| Crystal | System | Method | Remark | Isotropic HFCC of ²⁹Si [MHz] | Silicon-29 dipolar hyperfine coupling constant (A∥ − A_iso)/2 [MHz] |
|---|---|---|---|---|---|
| Si | Sb–Si complex (Sb_Si–Siᵢ), charge 0, spin 1/2, about Cs symmetry, nucleus: Si with 4 Si at 2.35 to 2.41 Å, 3.21 Å from the atom with the most spin, mean of 2 alike | PBEsol on HSE06 geometries | the isotropic part lacks core polarization | -75.8 | -1.74 |